DFT results

PBE0-D3(BJ)//ωB97X-D3(BJ) predicts that the formation of Al(CH2)(CH3)Cl and H2O from Al(CH3)2Cl and OH via gas-phase abstraction has a ΔH_rxn at 298 K of -75.7 kJ/mol.
RPBE//rev-vdW-DF2 predicts that an overlayer of CN species on the NiSi(010) slab terminated by both Ni and Si atoms (bulk axes b < a < c) (1.16 nm² cell) (remark: not checked against measurements; the surface itself rearranges) has a mean energy of formation per adspecies at a surface density of 3.5 nm⁻², relative to CH4(g), NH3(g) and H2(g) of 2.64 eV.
r²SCAN gives a Br interstitial in titanium disilicide (No. 70) (most stable site, Br takes a site of Si and pushes that atom out, Br next to 5 Ti and 10 Si, host Si displaced off the lattice sites) a Br Bader charge of -0.73 e and a bromine atomic volume V from Bader partitioning of 19.1 Å3.
CCSD(T)//ωB97X-D3(BJ) gives the gas-phase dissociative ionization e⁻ + BMe2(OSiH3) → BMe2⁺ + SiH3O + 2 e⁻ (remark: not checked against measurements) a minimum energy thermochemically required for the reaction at 0 K of 12.56 eV.
HSE06 on r2SCAN geometries predicts that an O atom (bonded to 3 In; 2.94 Å from the defect) at an O vacancy holding one H (charge -1; as H on metal; the missing O was bonded to 3 In and 1 Ga; nearest metals Zn at 1.4 Å, In at 1.8 Å, In at 2.3 Å, Ga at 3.0 Å and Ga at 3.5 Å) in low-density a-InGaZnO4 (ρ = 5.53 g/cm³) (remark: such values missed their lab check; a learned potential made the glass; metals trap two of the electrons, and in HSE06 such forms are almost never as stable as charge +1; includes a lasting rearrangement of the glass) has a ¹⁷O quadrupolar coupling constant C_Q of 5.35 MHz.
r2SCAN+rVV10 gives rocksalt-structured GaN with 33.3% of its cation sites taken by Mg and 16.7% by Nb (stress-free, one quasi-random Ga24Mg16Nb8N48 cell) a crystal volume per cation-sublattice site of 19.90 Å3.
PBEsol at r2SCAN's lattice predicts that a H interstitial neighboring a native O interstitial in β-gallium oxide (charge -1, C1 but nearly Cs symmetry) has a bond length r(H–O) in the defect centre of 1.015 Å and a d(H···O) from the defect H to the closest acceptor it faces of 1.322 Å.
rev-vdW-DF2 gives CH3C(CH)CH3 adsorbed on Ru(10-15) (remark: this method missed its lab check) a formation energy referenced to gas-phase CH4 and H2 of 2.06 eV.
r²SCAN predicts that vacancy-compensated Y-doped Pca2₁ ZrO2, Y on 12.5% of cation sites and vacancies on 3.12% of O sites ((111) film at +2% biaxial strain, one quasi-random Zr28Y4O62 cell) (remark: not checked against measurements; the polar phase is strongly distorted; a more distorted form of the stress-free polar phase is lower; linear only in small fields) has a mean static dielectric constant at fixed strain of 33.9, a static dielectric constant normal to the film at fixed strain of 32.2, a long-axis (a) static dielectric constant, strain-clamped of 22.6, a low-frequency dielectric constant along [010], clamped cell of 31.3 and a clamped static relative permittivity along the polar axis c of 48.0.
ωB97X-D3(BJ) predicts that gaseous OH (name: hydroxyl radical) has a zero-point energy of 0.232 eV and a harm. freq. of 3744 cm-1.
PBEsol gives layered hexagonal (held flat) ZnO (clamped to the wurtzite phase's (0001) plane at +1% biaxial strain) (remark: not checked against measurements) a lattice parameter a of 3.261 Å and a lattice constant c of 4.808 Å.
B3LYP-D4/C-PCM gives the first transition state in the aqueous cleavage of the Si-O bond of Si(OSiH3)(OH)2-OSiH3 (a cluster model of SiO2) by HF with acetic acid (3 further explicit waters, etchant at 1 mol/L, its parts already together, associative path; at this point: Si-F forms) a Si–O distance to the leaving group of 1.633 Å, a modulus of the imaginary frequency ωi of 144 cm-1, an incipient Si–F bond length of 2.234 Å and an entering group–reaction centre–leaving group angle of 82 degrees.